First-principles data

YVO3 (Pnma), started as Pnma | PBE (remark: doubtful: it includes the strain energy of another functional's geometry) | ΔEf: -3.03 eV/atom
GaScAl2O6 (Imm2) | SevenNet-l3i5 (machine-learned potential) | ΔEf: -2.73 eV/atom